According to transition-state theory on r²SCAN+rVV10, the reaction BuCCH → C6H9* + H* (by C-H scission, with the H going to the surface's N; BuCCH = 1-hexyne) on clean TiN(100) (1.16 nm² supercell, gas pressure 10 Pa) (remark: this method missed its lab check on sticking probabilities; the product can fall back, so it assumes a further step that takes 1 s; with estimated vibrations) has a lg(r$_{net}$ / s⁻¹) per site, competing pathways excluded, T = 150 °C of -10.0, a lg(r$_{net}$ / s⁻¹) per site, competing pathways excluded, T = 250 °C of -10.7, a lg(r$_{net}$ / s⁻¹) per site, competing pathways excluded, T = 350 °C of -11.1 and a lg(r$_{net}$ / s⁻¹) per site, competing pathways excluded, T = 450 °C of -11.5.

At the transition-state theory on optB88-vdW//r²SCAN+rVV10 level, the reaction HfCp(NMe2)3 → C11H22HfN3* + H* (by C-H scission; HfCp(NMe2)3 = (cyclopentadienyl)tris(dimethylamido)hafnium) at a full inhibitor layer of 2,2,6,6-tetramethyl-3,5-heptanedione (enol) (bound by Hthd → C11H19O2* + ½ H2; 1.9 per nm²), less one molecule per cell, on clean Ru(0001) (1.57 nm² supercell, gas pressure 10 Pa) (remark: not checked against measurements; assumes that the H is carried off; the inhibitors move aside, over an unknown barrier; with estimated vibrations) shows a lg(r$_{net}$ / s⁻¹) per site, competing pathways excluded, T = 150 °C of 3.7, a lg(r$_{net}$ / s⁻¹) per site, competing pathways excluded, T = 250 °C of 4.1 and a lg(r$_{net}$ / s⁻¹) per site, competing pathways excluded, T = 350 °C of 3.9.

At the transition-state theory on HSE06-D3(BJ)//r²SCAN+rVV10 level, the reaction N-H* + Ru(dmpd)2 → N-Ru(dmpd)* + Hdmpd (Ru(dmpd)2 = bis(2,4-dimethylpentadienyl)ruthenium) at a full inhibitor layer of acetylacetone (enol) (bound by Hacac + NH2* → C5H7O2* + NH3; 3.4 per nm²) on amorphous Si$_3$N$_4$ with 4.3 NH$_2$ and 4.3 NH per 100 Å² of surface (1.16 nm² supercell, gas pressure 10 Pa) (remark: not checked against measurements; from a constrained structure, not a true saddle; its edge-sharing tetrahedra may be unusually reactive; one patch of a glass that a learned potential made; the final products' energy is unknown; the slab has a lower form; with estimated vibrations) shows a lg(r$_{net}$ / s⁻¹) per site, competing pathways excluded, T = 150 °C of -113.9, a lg(r$_{net}$ / s⁻¹) per site, competing pathways excluded, T = 250 °C of -92.6 and a lg(r$_{net}$ / s⁻¹) per site, competing pathways excluded, T = 350 °C of -78.0.

According to transition-state theory on r²SCAN+rVV10, the reaction O-H* + WCl5 → O-WCl4* + HCl at a full inhibitor layer of bis(dimethylamino)dimethylsilane (bound by SiMe2(NMe2)2 + H* → SiC4H12N* + C2H7N; 2.1 per nm²), less one molecule per cell, on amorphous SiO2 with 4.1 OH per nm² (1.45 nm² cell, gas at 10 Pa) (remark: not checked against measurements; one patch of a glass that a learned potential made; the reference layer relaxed to a lower form; the slab has a lower form; with estimated vibrations) has a lg(r$_{net}$ / s⁻¹) per site, competing pathways excluded, T = 250 °C of -1.6, a lg(r$_{net}$ / s⁻¹) per site, competing pathways excluded, T = 400 °C of -1.4 and a lg(r$_{net}$ / s⁻¹) per site, competing pathways excluded, T = 550 °C of -1.2.

According to transition-state theory on r²SCAN+rVV10, the reaction Hf(NEtMe)4 → Hf(NEtMe)3* + NEtMe* (Hf(NEtMe)4 = tetrakis(ethylmethylamido)hafnium) at a full inhibitor layer of ethanol (bound by EtOH → C2H5O* + ½ H2; 6.7 per nm²), less one molecule per cell, on clean W(110) (1.48 nm² supercell, gas pressure 10 Pa) (remark: not checked against measurements; a higher saddle may lie on the way; a product has no bond to the surface, and might desorb; from a constrained structure, not a true saddle; the product can fall back, so it assumes a further step that takes 1 s; the reference layer relaxed to a lower form; with estimated vibrations) has a lg(r$_{net}$ / s⁻¹) per site, competing pathways excluded, T = 150 °C of -39.1, a lg(r$_{net}$ / s⁻¹) per site, competing pathways excluded, T = 250 °C of -33.4 and a lg(r$_{net}$ / s⁻¹) per site, competing pathways excluded, T = 350 °C of -31.1.

According to transition-state theory on HSE06-D3(BJ)//r²SCAN+rVV10, the reaction MoCl5 → MoCl4* + Cl* at a full inhibitor layer of trichloro(propyl)silane (bound by Si(nPr)Cl3 + H* → SiC3H7Cl2* + HCl; 2.7 per nm²) on non-crystalline Al$_2$O$_3$ with 7.2 surface OH groups per square nanometer (1.11 nm² supercell, gas pressure 10 Pa) (remark: not checked against measurements; from a constrained structure, not a true saddle; in the adsorbed product the ligand only bridges to the surface; one patch of a glass that a learned potential made; the product can fall back, so it assumes a further step that takes 1 s; the slab has a lower form; with estimated vibrations) has a lg(r$_{net}$ / s⁻¹) per site, competing pathways excluded, T = 250 °C of -17.1, a lg(r$_{net}$ / s⁻¹) per site, competing pathways excluded, T = 400 °C of -16.4 and a lg(r$_{net}$ / s⁻¹) per site, competing pathways excluded, T = 550 °C of -15.9.

At the transition-state theory on optB88-vdW//r²SCAN+rVV10 level, the reaction HfCl4 → HfCl3* + Cl* at a full inhibitor layer of ethanol (bound by EtOH → C2H5O* + ½ H2; 5.9 per nm²), less one molecule per cell, on bare Mo(110) (1.54 nm² cell, gas at 10 Pa) (remark: not checked against measurements; from a constrained structure, not a true saddle; its electronic state is in doubt; the inhibitors move aside, over an unknown barrier; the product can fall back, so it assumes a further step that takes 1 s; the reference layer relaxed to a lower form; the top may be a constrained point on the way into the layer; with estimated vibrations) shows a lg(r$_{net}$ / s⁻¹) per site, competing pathways excluded, T = 150 °C of -9.1, a lg(r$_{net}$ / s⁻¹) per site, competing pathways excluded, T = 250 °C of -9.9 and a lg(r$_{net}$ / s⁻¹) per site, competing pathways excluded, T = 350 °C of -10.4.

According to transition-state theory on ωB97M-V//r²SCAN+rVV10, the reaction O-H* + RuCp2 → O-Ru(C5H5)* + CpH (RuCp2 = bis(cyclopentadienyl)ruthenium) on non-crystalline HfO$_2$ with 6.7 surface OH groups per square nanometer (1.19 nm² supercell, gas pressure 10 Pa) (remark: r2SCAN+rVV10 missed its lab check on sticking probabilities; one patch of a glass that a learned potential made) has a lg(r$_{net}$ / s⁻¹) per site, competing pathways excluded, T = 150 °C of -17.2, a lg(r$_{net}$ / s⁻¹) per site, competing pathways excluded, T = 250 °C of -13.6, a lg(r$_{net}$ / s⁻¹) per site, competing pathways excluded, T = 350 °C of -11.5 and a lg(r$_{net}$ / s⁻¹) per site, competing pathways excluded, T = 450 °C of -9.9.